The band of the antisymmetric C-H stretch of CH3 bonded to C (2 modes per cell) at the reacting site after the step Si-H* + Hf(NEtMe)4 → Si-NEtMe* + HfH(NEtMe)3 on H-terminated Si(100)-(2×1) (one H per dimer atom) (computational cell 1.2 nm² in area) was studied in r2SCAN+rVV10 (remark: the product may have lower forms), where its harmonic wavenumber of the lowest mode in the band equals 3095 1/cm and its position of the band's highest-lying mode in the harmonic approximation equals 3101 1/cm.
The band of the Si-O stretch of OH bonded to Si (mixed with the bend of OH bonded to Si; motion of the slab's own bonds; 5 modes per cell) at the reacting site before the step O-H* + Hf(OMe)4 → O-Hf(OMe)3* + MeOH on α-cristobalite SiO2(101) with 4.9 single silanols per nm² (1.6 nm² cell) was studied in r2SCAN+rVV10 (remark: such values missed their lab check in r2SCAN+rVV10), where its harmonic wavenumber of the lowest mode in the band equals 889 1/cm, its position of the band's highest-lying mode in the harmonic approximation equals 953 1/cm, its harmonic vibrational wavenumber for light polarised along the surface normal equals 926 1/cm and its harmonic frequency for in-plane polarization equals 908 1/cm.
The band of the rock of GeH3 bonded to Ge (2 modes per cell) at the reacting site before the step GeH3* → GeH* + H2(g) (at the two atoms of one dimer (Ge-GeH3 and Ge-H)) on otherwise H-terminated Ge(001)-2×1 (computational cell 2.6 nm² in area) was studied in r2SCAN+rVV10, where its harmonic wavenumber of the lowest mode in the band equals 448 1/cm and its position of the band's highest-lying mode in the harmonic approximation equals 455 1/cm.